formula & space group & case & theory & remark & result \\
\hline
Ag interstitial near the amorphous Al$_{2}$O$_{3}$/amorphous InGaZn$_{4}$O$_{7}$ interface & - & in a-InGaZn$_{4}$O$_{7}$, 0.1 Å from interface 1, nearest neighbours 4 O (q = +3) and 4 O + 1 Zn (q = +1) & DFT-HSE06 & one site in one model; shallow levels aren't counted; includes a wider rearrangement of the stack; the defect moves or rebonds away from this site; its depth differs with its charge & stable charge state q at E$_{F}$ = E$_{V}$ (amorphous InGaZn$_{4}$O$_{7}$) 3 e; stable charge q with the Fermi energy at the amorphous InGaZn$_{4}$O$_{7}$ conduction-band edge 1 e \\
WF$_{6}$/SrO-terminated tetragonal SrTiO$_{3}$(001) (clean) & - & adsorbed without dissociation, 0.83/nm² & r2SCAN+rVV10 & not checked against measurements; the real surface's reconstruction is left out & adsorption energy, negative when adsorption is favourable -4.57 eV \\
wurtzite gallium nitride & P6$_{3}$mc, no. 186 & $\mathrm{Be_{Ga}}$-$\mathrm{V_{Ga}}$ pair, net spin moment: 3 μB for charge -1, 2 μB for charge -2, metastable defect configuration for charge -2 & HISS & the spin is unsure; such values missed their lab check & classical (Franck-Condon) emission energy for radiative electron capture at charge -1 1.15 eV; vertical excitation energy from the defect level to the CBM, initial charge state -2 2.57 eV; vertical photoluminescence energy for hole capture at charge -2 1.49 eV; vertical optical ionization energy, hole to the valence band, initial charge state -1 2.91 eV \\
SiO$_{2}$(101) surface (α-cristobalite) bearing 4.9 OH/nm² as single silanols & - & reaction O-Co(iPr-amd)* + NH3 → O-Co(NH2)* + HiPr-amd (co-reactant's ligand exchange; following O-H* + Co(iPr-amd)2 → O-Co(iPr-amd)* + HiPr-amd; the grafted Co is bonded to one O and one OH of the surface; iPr-amd = N,N'-diisopropylacetamidinato), surface cell area 1.63 nm² & transition-state theory on HSE06-D3(BJ)//r2SCAN+rVV10 & r2SCAN+rVV10 missed its lab check on barriers; a barrierless path may exist; the products lie above the transition state; the reference surface isn't in its lowest form; the reference surface relaxed to a lower form & log10 of the rate coefficient in s⁻¹ for crossing the barrier out of the adsorbed state at 400 °C 8.2 \\
beta-gallium(III) oxide & - & $\mathrm{Ca_{Ga}}$-$\mathrm{Ga_{i}}$ pair, charge +1, spin 1/2, on the Ga site with 6 O at a mean 2.00 Å, about C1 symmetry, nucleus: O with 4 Ga at 1.89 to 2.11 Å, 1.89 Å from the atom with the most spin & PBEsol on HSE06 geometries & this charge is never the stable one & isotropic ¹⁷O HFCC -72.7 MHz; ¹⁷O anisotropic HFCC A$_{aniso}$ (A∥ = A$_{iso}$ + 2A_aniso) -8.45 MHz; ¹⁷O C$_{Q}$ 1.96 MHz; net unpaired spin inside the atomic Voronoi polyhedron 0.060 electrons \\
amorphous oxide of Ga and Zn in the atomic ratio 1:5 & - & O atom (bonded to 1 Ga and 3 Zn; 3.36 Å from the defect) at interstitial H (charge +1; as a hydroxyl; nearest metals Zn at 2.5 Å, Ga at 2.5 Å, Zn at 2.5 Å, Zn at 2.6 Å and Zn at 2.7 Å) & HSE06 on r2SCAN geometries & such values missed their lab check; a learned potential made the glass & NQCC C_Q for ¹⁷O 1.49 MHz \\
zinc-blende BP & F-43m & Te on P's site & HSE06 + a hydrogenic model with r2SCAN's band mass & this method missed its lab check & (1+/0) level relative to the valence band maximum 1.91 eV; (1+/0) level's depth below the conduction band minimum 0.06 eV \\
diamond cubic silicon & - & $\mathrm{Bi_{Si}}$-$\mathrm{Si_{i}}$ pair, net spin moment: 0 μB for charge +1, 1 μB for charge 0, metastable defect configuration for charge +1 & HISS & it has rearranged away from the named sites; such values missed their lab check & PL band width W(0 K) for electron capture by the +1 state 0.06 eV; spectral width of the emission at T = 0 K (h⁺ capture, initial q = 0) 0.05 eV \\
reaction CHCHCCHCH* + O* → CHCHCCHC* + OH* on the Rh(100) surface & - & - & r2SCAN+rVV10//rev-vdW-DF2 & the same calculation in rev-vdW-DF2 missed its lab check & activation barrier with respect to the separately adsorbed reactants 0.85 eV \\
amorphous oxide of In and Ga in the atomic ratio 2:1 & - & O atom (bonded to 1 In and 2 Ga; 2.94 Å from the defect) at interstitial H (charge -1; as H on metal; nearest metals In at 1.8 Å, In at 2.3 Å, Ga at 2.5 Å, In at 3.2 Å and Ga at 3.5 Å) & LAK on r2SCAN geometries & such values missed their lab check; a learned potential made the glass; usually not the lowest form at this charge & NQCC C_Q for ¹⁷O 4.92 MHz \\
sinoite (disilicon dinitride oxide) & - & $\mathrm{Co_{Si}}$, charge 0, spin 5/2, about C1 symmetry, nucleus: N with 2 Si at 1.72 Å and 1 Co at 1.81 Å, 1.81 Å from the atom with the most spin & DD-PBE0 on HSE06 geometries & - & isotropic hyperfine parameter A$_{iso}$ of ¹⁴N 8.91 MHz; ¹⁴N anisotropic hyperfine constant b (A∥ = a + 2b) -2.23 MHz; ¹⁴N quadrupole coupling constant e²qQ/h -0.31 MHz; net unpaired spin inside the atomic Voronoi polyhedron 0.455 electrons \\
CH$_{3}$CH$_{2}$OH adsorbed on Ir(111) precovered with 1.9 hfac per nm² & - & 1.61 nm² cell, hfac: hexafluoroacetylacetonate & r2SCAN+rVV10//rev-vdW-DF2 & the same calculation in rev-vdW-DF2 missed its lab check on clean surfaces & surface binding energy of the adsorbate, E$_{b}$ (negative if bound) -1.44 eV \\
HZO & Pc, no. 7 & $\mathrm{Ga_{Hf}}$-$\mathrm{V_{O}}$ pair, polar orthorhombic phase, Hf and Zr in alternate (001) planes, charge -2, spin 1/2, on the O site with 2 Hf and 1 Zr at a mean 2.11 Å, about C1 symmetry, nucleus: Hf with 6 O at 2.03 to 2.33 Å, 3.3 Å from the atom with the most spin & r2SCAN on HSE06 geometries & hardly checked against measurements for such a metal; the isotropic part lacks core polarization & ¹⁷⁷Hf Fermi contact hyperfine interaction -1.27 MHz; axial part (A∥ − A$_{iso}$)/2 of the ¹⁷⁷Hf hyperfine tensor 2.61 MHz \\
InGaZnO$_{4}$ with an amorphous structure & - & reaction In-O + NH3 → In-NH2 + H-O of one molecule with one In-O bond, at one 2.27 Å bond picked for a low product, with the attacked In bonded to 5 O, and the leaving O to 1 Ga, 2 Zn and 1 In at angles of 90°, 95° and 118° to the bond & transition-state theory on r2SCAN+rVV10 & not checked against measurements; a learned potential made the glass; other bonds change too; the search is unsure in glasses with a metal; the attacked bond doesn't fully break; includes a lasting rearrangement of the glass; no tunnelling or back reaction & lg r at 400 °C (reaction frequency r per bond in s⁻¹, gas uptake equilibrated at 1 bar) -8.1; lg r at 900 °C (reaction frequency r per bond in s⁻¹, gas uptake equilibrated at 1 bar) -2.6 \\
gaseous methanol (MeOH) & - & C atom (bonded to 3 H and O), free molecule & CCSD(T) with a fixed core hole on r2SCAN+rVV10 geometries & - & C 1s chemical shift referenced to the carbon atom bonded to 4 H in the free CH$_{4}$ molecule 1.63 eV \\
Cu & Fm-3m & ordered alloy with Al on 1 of 16 Cu sites, neutral Cu15Al cell of symmetry Im-3m & RPBE & - & lattice constant a$_{avg}$ expressed for the parent unit cell 3.687 angstrom \\
HBr adsorbed on diamond(111), with one H on each top C atom & - & coverage 1.14 per nm², intact & HSE06-D3//r2SCAN+rVV10 & not checked against measurements & adsorption energy, negative when adsorption is favourable -0.19 eV \\
first intermediate formed when F⁻ cleaves the Si-Si bond of Si(OH)$_{3}$-SiH(SiH$_{3}$)$_{2}$ (a cluster model of silicon) in aqueous solution & - & 3 further explicit waters, etchant at 1 mol/L, associative path; at this point: adduct & B3LYP-D4/C-PCM & - & length of the Si–Si bond to the leaving group 2.358 angstrom; interatomic distance between Si and F in the new bond 1.784 angstrom; entering group–reaction centre–leaving group bond angle 86 degrees \\
ruthenium(IV) oxide & P4$_{2}$/mnm, no. 136 & decohesion between adjacent (110) planes, structure type: rutile, bulk interlayer distance at the cut: 0.70 Å, termination: O on each side & DFT-r2SCAN & not checked against measurements; alternating moments, which are left out, would lower it & rigid W$_{sep}$ (both faces together, unrelaxed) 3.34 J/m²; critical cleavage stress σ$_{c}$ for rigid separation 31.4 GPa; displacement jump at peak traction 0.36 angstrom; rigid W$_{sep}$ per broken bond 2.05 eV \\
4H-silicon carbide & - & $\mathrm{Cd_{Si}}$, 4H polytype, charge -1, spin 1/2, on the hexagonal site of Si, about C1 symmetry, nucleus: C with 3 Si at 1.84 to 1.85 Å and 1 Cd at 2.22 Å, with the most spin & DD-PBE0 on HSE06 geometries & - & isotropic HFCC for ¹³C 34.9 MHz; ¹³C anisotropic hyperfine parameter b (A∥ = a + 2b) 39.5 MHz; net unpaired spin inside the atomic Voronoi polyhedron 0.408 electrons \\
initially clean Mo(100) surface with N at a coverage of 10.1 × 10¹⁴ cm⁻² & - & recoil ejection of N from the surface, outermost surface N, 5-fold coordinated to Mo, one run after a 7.976 eV kick straight out along the normal, lateral cell area 0.79 nm², 0 K & r2SCAN molecular dynamics & - & kinetic energy of N along the surface normal at t = 5.26 fs 6.84 eV; kinetic energy of N along the surface normal at t = 11.23 fs 4.67 eV; kinetic energy of N along the surface normal at t = 17.38 fs 2.75 eV; kinetic energy of N along the surface normal at t = 27.39 fs 1.28 eV; kinetic energy of N along the surface normal at t = 43.31 fs 0.58 eV; kinetic energy of N along the surface normal at t = 62.54 fs 0.29 eV \\
CH$_{3}$C(CH$_{3}$)NCHCH$_{2}$ adsorbate on Ni$_{2}$Al$_{3}$(10-11), Al-terminated & - & - & r2SCAN+rVV10//rev-vdW-DF2 & the same calculation in rev-vdW-DF2 missed its lab check on binding energies & harmonic Gibbs free energy of adsorption at 10 Pa and 200 °C -1.47 eV; harmonic Gibbs free energy of adsorption at 10 Pa and 300 °C -1.15 eV; harmonic Gibbs free energy of adsorption at 10 Pa and 400 °C -0.82 eV \\
8-formula-unit BaTiO$_{3}$ perovskite supercell with 1 La substituted for Ba and 1 Al for Ti & - & SG R3m, 1 SQS cell, unstressed & HSE06 on r2SCAN+rVV10 geometries & not checked against measurements & calculated electronic band gap 3.6 eV \\
amorphous oxide of Ga and Zn in the atomic ratio 1:2 & - & O atom (bonded to 1 Ga and 3 Zn; 3.30 Å from the defect) at an O vacancy holding two H (charge 0; as two H on metals; the missing O was bonded to 4 Zn; nearest metals Zn at 1.6 Å, Zn at 1.8 Å, Zn at 2.3 Å, Zn at 2.6 Å and Zn at 3.4 Å) & DFT-r2SCAN & such values missed their lab check; a learned potential made the glass & NQCC C_Q for ¹⁷O 2.63 MHz; asymmetry parameter η of the electric field gradient tensor 0.61 \\
cubic indium phosphide & F-43m, no. 216 & $\mathrm{Si_{In}}$-$\mathrm{H_{i}}$ pair, charge +1, spin 1/2, about C3v symmetry, nucleus: P with 1 Si at 2.27 Å and 3 In at 2.60 to 2.64 Å, 4.43 Å from the atom with the most spin, mean of 3 alike & DD-PBE0 on HSE06 geometries & this charge is never the stable one & net unpaired spin inside the atomic Voronoi polyhedron 0.038 electrons \\
SiHCl$_{3}$* dissociation into SiHCl$_{2}$* and Cl* on the Si-terminated (112) surface of tetragonal WSi$_{2}$ with 14.5 preadsorbed F atoms per nm² & - & 1.24 nm² surface supercell & harmonic transition-state theory on RPBE//rev-vdW-DF2 & the surface itself rearranges; the layer rearranges into a lower form than its reference; the layer has a lower arrangement that the search missed; counts from the reactant's rearranged layer; the top may be too high, as its layer is in a higher form than the reactant's; may include a further rebuilding of the surface; only an estimate, as no saddle converged; the reactant is unbound in this method, so this means little & log10 of the rate constant of the forward reaction in s⁻¹ at 200 °C -15.3; log10 of the rate constant of the forward reaction in s⁻¹ at 300 °C -10.5; log10 of the rate constant of the forward reaction in s⁻¹ at 400 °C -7.1 \\
a-InGaZnO (In:Ga:Zn = 3:1:1) & - & O atom (bonded to 2 In, 1 Ga and 1 Zn at 1.95 to 2.22 Å), quenched sample no. 8, free of defects & LAK on r2SCAN geometries & such values missed their lab check; a learned potential made the glass & NQCC C_Q for ¹⁷O -2.36 MHz \\
first Si-N cleavage intermediate (silicon nitride cluster model Si(NH$_{2}$)(OH)$_{2}$-NHSiH$_{3}$, etching species H$_{2}$PO$_{4}$⁻, aqueous) & - & 3 further explicit waters, etchant at 1 mol/L, associative path; at this point: adduct & ωB97M-V/SMD//B3LYP-D4 & - & Wiberg bond order (WBO) of the silicon–nitrogen bond to the leaving group 0.75; IAO charge on the central Si atom 1.80 e; leaving-nitrogen IAO charge -1.19 e \\
a-InGaZnO (In:Ga:Zn = 2:3:1) & - & O atom (bonded to 1 In, 2 Ga and 1 Zn at 1.98 to 2.12 Å), quenched sample no. 6, free of defects & r2SCAN with semicore states & such values missed their lab check; a learned potential made the glass & NQCC C_Q for ¹⁷O -1.36 MHz \\
w-AlN(0001) capacitor (Pt(111) electrodes, shorted, V = 0) & - & 8 cation planes thick, fcc Pt strained to fit the film, abrupt single-domain model, with 1/3 N removed and 1/3 O added for each outermost cation at its top interface, polarized away from the top interface & TASK on r2SCAN+rVV10 geometries & not checked against measurements; an electrode reconstructed & normal component of the electric field within the film (negative if directed against the polarisation) 0.8 MV/cm \\
TS3 of F⁻ attack on the Ge-Si bond of the Ge(SiH$_{3}$)(OH)F-SiH$_{3}$ cluster model of SiGe in aqueous solution & - & 3 further explicit waters, etchant at 1 mol/L, associative path; at this point: H transfer & ωB97M-V/SMD//B3LYP-D4 & - & IAO charge on the central Ge atom 1.38 e; leaving-silicon IAO charge -0.12 e \\
interstitial Ga near the a-SiO$_{2}$/a-InGaZnO$_{4}$ interface in structure model 2 & - & distance to interface 2 = 2.3 Å, in a-SiO$_{2}$, CN(O) = 4 at q = +3, CN(O) = 1 at q = +1 & DFT-r2SCAN & one site in one model; not converged with the cell's size; its depth differs with its charge; the same calculation in HSE06 missed its lab check & defect level (+3/+1) above E$_{V}$ of a-InGaZnO$_{4}$ 1.44 eV \\